Computed values

compound	theory	remark	thermochemical threshold energy at 0 K [eV]
the gas-phase ion-pair formation e⁻ + InMe2I → InMe2⁺ + I⁻ + e⁻	ωB97M-V//ωB97X-D3(BJ)	not checked against measurements	6.03
dissociative electron attachment to gas-phase PbF2 yielding F⁻ and PbF	CCSD(T)//ωB97X-D3(BJ)	not checked against measurements	1.13
dissociative electron attachment to gas-phase NBr2 yielding Br⁻ and NBr	ωB97M-V//ωB97X-D3(BJ)	not checked against measurements	-1.74
the gas-phase dissociative ionization e⁻ + HfClBr2 → HfBr2⁺ + Cl + 2 e⁻	ωB97M-V//ωB97X-D3(BJ)	not checked against measurements	12.62